At the r2SCAN-D4/SMD//B3LYP-D4 with 12 explicit outer waters level, the aqueous equilibrium C7H5NO4 ⇌ C7H4NO4⁻ + H⁺ (ligand, in any protonation state: dipicolinate) (remark: the method's mean absolute error on like measurements is 2.0 log units) shows an acid ionization constant (pK_a) at 25 °C of -0.6.
According to one-shot HSE06 on r2SCAN+rVV10 orbitals and geometries, a free-standing (101) film of 8 cation layers cut from polar orthorhombic (Pca21) Hf0.5Zr0.5O2 (polar axis c, Hf and Zr in alternate planes, 1×2 cell, with 1 × (OH⁻ added on the positive face and H⁺ added on the negative face) per 74 Å² cell) (remark: not checked against measurements) has a polymorph energy of the bulk from which the slab was cut, measured from the monoclinic (P21/c) bulk of 66.1 meV per cation.
At the harmonic transition-state theory on optB88-vdW//rev-vdW-DF2 level, the reaction Al(CH3CH(CH2)CH3)(acac)* → Al(CH3CH(CH2)CH3)* + acac* on Al/Co-terminated CoAl(110) (acac: acetylacetonate) (remark: the same calculation in rev-vdW-DF2 missed its lab check on barriers; the saddle has no imaginary mode on a rigid slab; DFT didn't follow the whole path) shows a log10 of the backward rate constant in site⁻¹ s⁻¹ at 300 °C and unit coverages of 10.9.
At the r²SCAN level, interstitially dissolved H at the Σ3 (112)[1$\bar{1}$0] symmetric tilt grain boundary in CsCl-type NiAl (solute coverage 2.49 atoms/nm²) shows a minimum H–Ni separation of 1.57 Å and a normal expansion relative to the clean grain boundary of 0.04 Å.